PtBa2 (R-3m, rhombohedral); r²SCAN+rVV10; integrated solar absorptance A_sol of an optically flat surface 56 %; localized surface plasmon resonance quality factor −ε1/ε2 at 1064 nm 0.22; 1064 nm reflectivity 54 %; T_vis (daylight, 10 nm thick film) 54 %; reflectance contrast between polarisations at 1064 nm 6 points; ratio of the second-largest to the largest principal plasma energy 0.98
CsBiS2O8 (P-3, trigonal); r²SCAN with spin-orbit coupling; r²SCAN band gap including spin–orbit coupling 3.82 eV
Al4Si4C7 (R-3m, rhombohedral); an independent-particle absorption spectrum (r²SCAN+rVV10, shifted to HSE06's gap); Δn at 589 nm 0.174; real part of the complex refractive index at 589 nm 2.67; computed offset of the absorption edge above Eg 1.86 eV
Ba3YP3O12 (R3c, rhombohedral); r²SCAN; magnetic moment 0.00 μ_B/atom
Cs2Te2O5 (Imm2, orthorhombic); r²SCAN; computed minimum direct energy gap 2.13 eV
Pb2GaMg3Li3 (P-62m, hexagonal); r²SCAN; magnetic moment 0.00 μ_B/atom
Mn3(BO3)2 (Pnnm); r²SCAN+U; computed band-gap energy 3.20 eV
La4Nb3O16As (P-4, tetragonal); HSE; computed band-gap energy 5.76 eV